First-principles data

Within r2SCAN+rVV10, a Si atom (bonded to 3 C and Cl) of intact adsorbed SiMe3Cl on amorphous HfO2 with 6.7 F per nm² (coverage 0.84 per nm²) (remark: one small patch, and a learned potential made the glass; the surface is metastable, as it has a lower form) is found to have a d_min(Si–C) of 1.84 Å, a maximum Si–C bond length of 1.86 Å, a r(Si-Cl) of 2.14 Å and a vertical distance above the highest heavy atom of the adsorbate-free surface of 0.2 Å.
Within r2SCAN meta-GGA, substitutional iron on the zinc site in zincblende ZnSe (No. 216) (spin magnetic moments of 5 and 4 μB in charge states +1 and 0, respectively) (remark: such values missed their lab check) is found to have a luminescence band width at 0 K for capture of an electron by the defect with charge +1 of 0.17 eV and a full width at half maximum of the emission band at 0 K for hole capture at charge 0 of 0.16 eV.
Within r2SCAN with semicore states, an O atom (bonded to 2 In and 2 Ga at 1.89 to 2.42 Å) in amorphous InGaO_x (In/Ga = 2/1) (quenched structure 8, no defects) (remark: such values missed their lab check; a learned potential made the glass) is found to have a ¹⁷O quadrupole coupling constant (C_Q) of 2.42 MHz.
Within optB88-vdW on rev-vdW-DF2 geometries, an ordered monolayer of the alcohol C18H38O (R-OH → RO* + H*, R = octadecyl, H* on a surface anion) on bare AlN(10-10) (remark: not checked against measurements; a small difference, which magnifies errors) is found to have a reaction energy per additional molecule as coverage goes from 2.59 to 3.24 nm⁻² (negative if favourable) of -5.3 eV and a reaction energy per additional molecule as coverage goes from 3.24 to 4.32 nm⁻² (negative if favourable) of -5.4 eV.
An In atom (bonded to 6 O; to 5 O without the defect; 3.44 Å from the defect) at an O vacancy holding two H (charge 0; as two H on metals; the missing O was bonded to 3 In; nearest metals In at 2.2 Å, In at 2.3 Å, In at 2.4 Å, In at 3.2 Å and In at 3.2 Å) in a-In₂O₃ was studied in HSE06 on r2SCAN geometries (remark: such values missed their lab check, which had only other elements; a learned potential made the glass), where its indium-115 quadrupolar coupling C_Q equals 264 MHz.
the gas-phase reaction Ru(cyclo[CHCHCHCHN])(EtCp) + Si(OH)3(Si(OH)3) → Ru(Si(OH)3)(EtCp) + Si(OH)3(cyclo[NCHCHCHCH]) (second reactant: a molecular model of an oxygen vacancy, which is an Si-Si bond; surface modeled: silica) was studied in ωB97M-V//ωB97X-D3(BJ) (remark: another of the model's groups binds in the highest saddle, which may lie too low), where its Eckart tunnelling factor κ at 100 °C for the highest TS equals 1, its Eckart tunnelling factor κ at 200 °C for the highest TS equals 1, its Eckart tunnelling factor κ at 300 °C for the highest TS equals 1 and its Eckart tunnelling factor κ at 400 °C for the highest TS equals 1.
A Ga atom (neighbours O at 1.85, 1.87 and 1.90 Å; nearest metal Ga at 3.23 Å; 2.91 Å from the defect) with the most spin in its sphere at an O vacancy holding one H (charge 0; as H on metal; the missing O was bonded to 2 In, 1 Ga and 1 Zn; nearest metals In at 1.9 Å, In at 2.5 Å, Zn at 2.6 Å, Ga at 2.9 Å and Zn at 3.4 Å) in low-density a-InGaZnO₄ model with ρ = 4.75 g·cm⁻³ was studied in LAK on r2SCAN geometries (remark: a learned potential made the glass; it may ionize in a larger cell; this form is never the stable one in HSE06), where its spin-up minus spin-down s-electron count in the atomic PAW sphere equals 0.129 electrons, its p contribution to the atom's net spin in its projector augmented-wave (PAW) sphere equals 0.075 electrons and its d contribution to the atomic spin moment inside the PAW sphere equals 0.003 electrons.
Within r2SCAN meta-GGA, Be on Ga's site next to a vacancy of Ga in zinc-blende GaAs (F-43m) (net spin 0 μB at charge 0 and 1 μB at charge -1, in a metastable form at charge -1) (remark: the same atoms are lower as another defect; the spin is unsure; may be a broken-symmetry spin state; such energies were too low in their lab check) is found to have a vertical luminescence energy for conduction-band electron capture, initial defect charge 0 of 0.61 eV and a Franck-Condon photoionization energy for hole release from charge 0 of 0.34 eV.
Within r2SCAN+rVV10, the reaction O-Ru(C5H5)(CO)2* + H2O → O-Ru(OH)(CO)2* + CpH (co-reactant's ligand exchange; following O-H* + RuCpEt(CO)2 → O-Ru(C5H5)(CO)2* + C2H6; the grafted Ru is bonded to one O of the surface) on hydroxylated α-cristobalite SiO₂(101) with 4.9 single silanols per nm² (1.63 nm² slab cell) (remark: this method missed its lab check on barriers; the path ends above the lowest product, and the step's own rise may be far lower) is found to have a max(Ej − Ei) over all states i and later states j of the reaction path, including the desorbed state of 3.13 eV.
Within optB86b-vdW on r2SCAN geometries, vacancy-assisted nickel migration in ZrC (No. 225) (on the C sublattice, in a pair with one C vacancy) (remark: the same calculation in r2SCAN missed its lab check) is found to have a diffusion activation energy at constant vacancy concentration of 2.57 eV.
Within rev-vdW-DF2, CH₃O on the (0001) face of ruthenium precovered by N,N′-dimethylacetamidinate at 3.1 per nm² (1.59 nm² cell, Me-amd: N,N'-dimethylacetamidinate) is found to have a net Bader charge of the adsorbate of -0.55 e, a work function change upon adsorption, ΔΦ of -0.04 eV and a wavenumber of the stiffest harmonic adsorbate mode of 2879 cm⁻¹.
Within PBEsol on r2SCAN geometries, Mo on Si's site in Ni2Si (Pnma) (rich limits set by the pure elements or spontaneous vacancies, ignoring other compounds) (remark: not checked against measurements) is found to have a Mo impurity formation energy in the Ni-rich limit, referenced to bulk Mo of 1.10 eV and a Mo impurity formation energy in the Si-rich limit, referenced to bulk Mo of 2.98 eV.